Q: What does r²SCAN ΔSCF on r²SCAN+rVV10 geometries give for a surface O atom (bonded to H and 2 Zn; 0.2 Å above the adsorbate-free surface's top heavy atom) beside intact adsorbed EtSH on hydroxylated w-ZnO(0001) with a bridging OH coverage of 5.6 nm⁻² (coverage = 0.92/nm2) (remark: its lab check passed, but had no case like this; the slab has an unscreened polarization field; at best metastable, as a reacted form is lower; a bond of the surface opens)?
A: The final-state (screening) contribution to the O 1s binding energy shift from the substrate line is 1.04 eV.